Calculated properties

| Compound | Symmetry | System | Method | Density of states within about 0.2 eV of the Fermi level [states/eV per atom] |
|---|---|---|---|---|
| CdSb2 | P-3m1 | (0001) surface, 21.9 Å film | HSE06 | 0.480 |